Simulation summary

The reaction O-[C3H9Si]* + Hf(NEtMe)4 → O-Hf(NEtMe)3* + [C3H9Si]NEtMe (Hf(NEtMe)4 = tetrakis(ethylmethylamido)hafnium) at a full inhibitor layer of (dimethylamino)trimethylsilane (bound by SiMe3(NMe2) + H* → SiC3H9* + C2H7N; 2.5 per nm²) on amorphous HfO2 with 6.7 OH/nm² (1.19 nm² surface unit cell) was studied in r²SCAN+rVV10 (remark: one patch of a glass that a learned potential made), where its reacting Si-N distance at the transition state equals 3.09 Å, its reacting Hf-O distance at the transition state equals 3.30 Å, its reacting Si-O distance at the transition state equals 1.88 Å and its reacting Hf-N distance at the transition state equals 2.13 Å.